First-principles data

compound & symmetry & case & functional & remark & result \\
\hline
Sc5O6 (scandium oxide) & C2/m & spin-orbit: if heavy & linear response in r²SCAN & - & total EPC strength 0.39 \\
LaMg2Bi2 intermetallic & P-3m1 & (0001) surface & DFT-r2SCAN & - & γ_surf 0.49 J/m^2 \\
Mg2MnNb2O8 (magnesium manganese niobium oxide) & C2/c & - & r²SCAN+U & - & modulus of rigidity (G) 64 GPa; elastic modulus (E) 166 GPa \\
Cd3Te2S & Cc & - & HSE06+D3 & - & calculated smallest valence-to-conduction band separation at the same k-point 1.64 eV; calculated band gap with SOC 1.44 eV; density ρ 5.73 g cm⁻³; decomposition energy ΔEd (compound minus competing phases) 17 meV atom⁻¹ \\
NaYP4O12 & C2/c & - & r²SCAN+rVV10 & without LO-TO splitting & highest-frequency Γ mode without LO–TO splitting 1356 cm⁻¹ \\
Sc4SbS3 & P63/mmc & - & G₀W₀@r²SCAN & - & excited-electron lifetime at 2 eV from one-shot GW 3.1 fs; single-shot GW inelastic MFP of excited electrons at 2 eV 0.64 nm; single-shot GW inelastic MFP of excited electrons at 5 eV 0.4 nm; G0W0 hole lifetime at 2 eV 5.6 fs; inelastic scattering length of holes at 2 eV in the G0W0 approximation 3.4 nm \\
ScZr5N4 (scandium zirconium nitride) & C2/m & - & isotropic Eliashberg theory in r²SCAN & - & isotropic Eliashberg Tc 1.8 K \\
BeCdSi2As4 & I-4 & - & r²SCANh, of the electrons alone, at long wavelengths & - & optical birefringence 0.042; RI 3.162 \\
PaPb3 intermetallic & Pm-3m & - & DFT-PBEsol & - & density ρ 13.30 g cm⁻³; decomposition energy ΔEd (compound minus competing phases) -25 meV atom⁻¹; density of states at the Fermi level 1.03 per eV per atom \\
Zr2Ge (zirconium germanide) & I4/mcm & (101) surface & DFT-r2SCAN & - & γ_surf 1.96 J/m^2 \\
CrB-type MoB & - & (111) surface & DFT-r2SCAN & - & γ_surf 2.63 J/m^2 \\
Ba2PdGa7 & P4mm & - & DFT-r2SCAN & - & net magnetization 0.00 μB/atom \\
CsCrN2 (cesium chromium nitride) & Fd-3m & - & DFT-r2SCAN & - & charge-current spin polarization Pj (majority spin positive) 98 %; lowest Drude plasma frequency in any crystal direction 3.02 eV; free-carrier plasma frequency along the direction where it is highest 3.02 eV; resistivity scaling figure of merit ρ0 × λ 28.1 10⁻¹⁶ Ω m²; ρλ along the best axis 28.1 10⁻¹⁶ Ω m²; ρλ along the worst axis 28.1 10⁻¹⁶ Ω m² \\
Cd3TeSe2 & Cc & - & G0W0 with spin-orbit coupling & - & calculated band gap 1.48 eV \\
Ra3BiO (radium bismuth oxide) & Pm-3m & - & r²SCAN+rVV10 & - & density ρ 8.56 g cm⁻³; decomposition energy ΔEd (compound minus competing phases) 77 meV atom⁻¹; cohesive energy 3.62 eV per atom; density of states at the Fermi level 0.52 per eV per atom \\
LaNiIn4 & Cmcm & - & DFT-r2SCAN & - & density ρ 7.91 g cm⁻³; decomposition energy ΔEd (compound minus competing phases) -21 meV atom⁻¹; cohesive energy 3.52 eV per atom; density of states at the Fermi level 0.37 per eV per atom \\